{"formula": "FeBi2NaO6", "sg": "R3", "xc": "r²SCAN+U", "calculated smallest direct band-gap energy E_g,dir [eV]": 1.13, "calculated electronic band gap E_g with SOC included [eV]": 0.93}
{"formula": "ZnDyAsO", "sg": "P4/nmm", "xc": "r²SCAN, without spin-orbit coupling, at 300 K", "electron DOS mass [m0]": 0.80, "DOS effective mass m_d* for holes [m0]": 2.74}
{"formula": "Ru3Ta", "sg": "P-6m2", "xc": "r2SCAN", "volume [Å³/atom]": 14.6}
{"formula": "Ru3Mo", "sg": "P6_3/mmc", "case": "isolated Fe solute atom", "xc": "r2SCAN", "solution energy of Fe relative to its pure element [eV]": 0.33, "solution energy of Fe referenced to its chemical potential at saturation [eV]": 0.33, "Fe solute misfit volume ΔV [Å³]": -1.0}